formula & symmetry & case & method & remark & result \\
\hline
alpha-Al2O3 & - & Os_Al defect, N↑ − N↓ equivalent to 1 μB at q = 0 and 0 μB at q = -1 & HISS & such barriers missed their lab check, and real ones can be far lower & ΔEb for electron capture, q = 0 (classical, from potential energy curves along the configuration coordinate) 1.74 eV; nonradiative electron capture barrier in the Marcus approximation, charge state 0 before capture 1.51 eV \\
wurtzite GaN & P63mc & F on N's site next to a vacancy of Ga, net spin 1 μB at charge 0 and 0 μB at charge -1 & HISS & from an extrapolated curve; such barriers missed their lab check, and real ones can be far lower & classical hole-capture energy barrier from the crossing of the configuration-coordinate curves, initial charge -1 0.64 eV \\
4H-SiC & - & N_C–H_i, k configuration on the C sublattice, M(q = +1) = 1 μ_B, M(q = 0) = 0 μ_B & DFT-r2SCAN & one charge is never the lowest (negative U); the carrier changes its orbital on the way; from an extrapolated curve; such barriers missed their lab check, and real ones can be far lower & classical hole-capture energy barrier from the crossing of the configuration-coordinate curves, initial charge 0 0.12 eV \\
low quartz (SiO2) & - & V_Si defect, N↑ − N↓ equivalent to 0 μB at q = -2 and 1 μB at q = -3 & DFT-HSE06 & a lower electronic state was found; an unsure charge correction; one vibration describes it poorly; such barriers missed their lab check, and real ones can be far lower & ΔEb for electron capture, q = -2 (classical, from potential energy curves along the configuration coordinate) 0.25 eV \\
beta-Si3N4 & P63/m & N on Si's site, net spin 0 μB at charge +1 and 1 μB at charge 0 & DFT-r2SCAN & the carrier changes its orbital on the way; such barriers missed their lab check, and real ones can be far lower & classical hole-capture energy barrier from the crossing of the configuration-coordinate curves, initial charge 0 0.03 eV \\
monoclinic HfO2 & P21/c & Cd on Hf's site, net spin 1 μB at charge -1 and 0 μB at charge -2 & DFT-r2SCAN & one charge is never the lowest (negative U); such barriers missed their lab check, and real ones can be far lower & ΔEb for electron capture, q = -1 (classical, from potential energy curves along the configuration coordinate) 2.12 eV \\
zinc blende SiGe & - & C_i defect, atomically ordered alloy, net magnetization 1 μB/cell (q = +1), 0 μB/cell (q = 0) & DD-r2SCAN & such barriers missed their lab check, and real ones can be far lower & ΔEb for electron capture, q = +1 (classical, from potential energy curves along the configuration coordinate) 1.17 eV; nonradiative electron capture barrier in the Marcus approximation, charge state +1 before capture 1.21 eV; classical hole-capture energy barrier from the crossing of the configuration-coordinate curves, initial charge 0 0.09 eV; Marcus activation energy for hole capture by the defect in charge state 0 0.07 eV \\
Si-I & - & substitutional vanadium, N↑ − N↓ equivalent to 1 μB at q = 0 and 2 μB at q = -1 & DD-r2SCAN & the spin is unsure; such barriers missed their lab check, and real ones can be far lower & classical hole-capture energy barrier from the crossing of the configuration-coordinate curves, initial charge -1 0.27 eV; Marcus activation energy for hole capture by the defect in charge state -1 0.24 eV \\
β-Ga2O3 & C2/m & interstitial N, net spin 1 μB at charge +4 and 0 μB at charge +3 & DFT-HSE06 & the same atoms are lower as another defect; such barriers missed their lab check, and real ones can be far lower & ΔEb for electron capture, q = +4 (classical, from potential energy curves along the configuration coordinate) 0.51 eV \\
indium gallium zinc oxide InGaZnO4 & No. 10 & Hf_In–V_O, cation-ordered model, In site with 6 nearest-neighbour O averaging 2.19 Å, O site with 1 Ga and 3 In nearest neighbours averaging 2.15 Å, net spin moment 0 μB for charge +3 and 1 μB for charge +2 & DFT-HSE06 & one charge is never the lowest (negative U); the pair isn't bound at some charges; from an extrapolated curve; such barriers missed their lab check, and real ones can be far lower & ΔEb for electron capture, q = +3 (classical, from potential energy curves along the configuration coordinate) 0.08 eV; nonradiative electron capture barrier in the Marcus approximation, charge state +3 before capture 0.10 eV; Marcus activation energy for hole capture by the defect in charge state +2 0.89 eV \\
monoclinic ZrO2 & No. 14 & V_Zr defect, N↑ − N↓ equivalent to 1 μB at q = -1 and 0 μB at q = -2, higher-lying local minimum at q = -1 & HISS & one charge is never the lowest (negative U); such barriers missed their lab check, and real ones can be far lower & ΔEb for electron capture, q = -1 (classical, from potential energy curves along the configuration coordinate) 0.86 eV; nonradiative electron capture barrier in the Marcus approximation, charge state -1 before capture 0.48 eV \\
diamond-cubic Ge & - & Co_Ge defect, N↑ − N↓ equivalent to 1 μB at q = 0 and 2 μB at q = -1 & HISS & may be a broken-symmetry spin state; depends on the cell's size; from an extrapolated curve; such barriers missed their lab check, and real ones can be far lower & classical hole-capture energy barrier from the crossing of the configuration-coordinate curves, initial charge -1 0.16 eV \\